trigonal Ga2InO6Y (P-3m1, no. 164), on the lattice of ScInGa2O6 by PBEsol -> mean distance to the nearest neighbour 1.967 Å, mean distance from the Y site to its 6 nearest neighbours 2.195 Å
orthorhombic Ti2W5 (Fmmm, no. 69), +1.5% uniaxial strain along [001] by PBEsol -> density of states within about 0.2 eV of the Fermi level 0.899 states/eV per atom, energy relative to the unstrained cell 2.883 meV/atom, uniaxial stress, positive in tension 4.115 GPa
orthorhombic BC2N (Pmm2, no. 25), +1.5% uniaxial strain along [010] by GW (G0W0 from PBE) -> computed smallest direct gap 3.043 eV
rhombohedral CoIr (R-3m, no. 166), +2.4% uniaxial strain along [11-20] by LDA -> net magnetic moment 0.00 μB per atom
monoclinic BiGaN4Sc2 (C2/m, no. 12) by PET-OMAD-S (machine-learned potential) -> shear modulus (Hill average) 87.34 GPa, Young's modulus (Hill average) 223.1 GPa, Poisson's ratio (Hill average) 0.277, longitudinal speed of sound in a polycrystal 6.250 km/s, transverse speed of sound in a polycrystal 3.471 km/s, elastic Debye temperature 500.5 K
InGa3Se3S (P3m1) by GLLB-SC -> computed band gap 1.46 eV
orthorhombic FeNi6Pt (Cmmm, no. 65) by PBEsol -> volume 11.2 Å³ per atom
VMoNiGa2 (Cmce) by PBE -> largest spin moment on one atom 0.000 μB